First-principles data

## bulk layered hexagonal (P63/mmc) GaN
one-shot HSE06 on r2SCAN+rVV10 orbitals and geometries results
remark: not checked against measurements
energy relative to the bulk wurtzite (P63mc) phase: 494.8 meV per cation